DFT results

Task: estimate the r2SCAN+rVV10 result for C8H9N3O2 (space group #2).
Answer: modulus of rigidity (G) 6.0 GPa, Young modulus 15.8 GPa, ν 0.32, mass density 1.56 g/cm3, bulk modulus 13.3 GPa and universal elastic anisotropy index 4.3

Q: What does r²SCAN give for Pt7La2 (space group #166)?
A: The electronic DOS at the Fermi energy is 0.85 per eV per atom.

Q: What does r2SCAN+rVV10 give for Cd2MgI6 (space group #12)?
A: The hole mass along the b-axis is 1.0 m₀, the valence-band hole effective mass at an angle of 7° to a is 1.1 m₀ and the hole eff. mass (7° from ab-plane normal) is 1.4 m₀.

Task: estimate the r2SCAN+rVV10 result for NbRb7As4 (space group #31).
Answer: barycentre of the filled part of the As 4p band referenced to the valence band edge E_v -1.11 eV

Q: What does r²SCAN give for CrHfB4 (space group #65)?
A: The modulus of rigidity (G) is 224 GPa, the Young modulus is 521 GPa, the ν is 0.16, the mass density is 8.53 g/cm3, the bulk modulus is 256 GPa and the universal elastic anisotropy index is 0.07.

Task: estimate the r²SCAN result for IrRh2Sc3 (space group #164).
Answer: ⟨q_Bader⟩(Sc) 1.60 e, ⟨q_Bader⟩(Rh) -1.42 e and ⟨q_Bader⟩(Ir) -1.95 e

Q: What does r2SCAN+rVV10 shifted to the HSE06 gap give for K3RbS2 (space group #26)?
A: The refractive index n (λ → ∞) is 1.83, the high-frequency relative permittivity is 3.37, the index of refraction n for 589 nm light is 1.90, the Δn (long-wavelength limit) is 0.017, the Δn at 589 nm is 0.021 and the ν_d is 16.

Q: What does r²SCAN give for In3Ag3Sc2 (space group #47)?
A: The electronic DOS at the Fermi energy is 0.69 per eV per atom.